When tetragonal (P4mm) BaTiO$_{3}$(001) sandwiched between RuO$_{2}$-terminated SrRuO$_{3}$(001) electrodes under short-circuit conditions (17 cation planes thick, ending in BaO, cubic perovskite SrRuO3 strained to fit the film, abrupt single-domain model, with Sr in place of all the outermost cations at its top interface, polarized away from the top interface, at the interface that the polarization points toward) is calculated with r2SCAN+rVV10 (remark: not checked against measurements), the number of contacts per unit area between film Ba and electrode Ru atoms is 25.4 per nm², the closest Ba(film)···Ru(electrode) contact is 3.42 Å, the average Ba(film)–Ru(electrode) contact distance is 3.42 Å, the number of contacts per unit area between film Ba and electrode Sr atoms is 6.4 per nm², the closest Ba(film)···Sr(electrode) contact is 3.93 Å and the average Ba(film)–Sr(electrode) contact distance is 3.93 Å.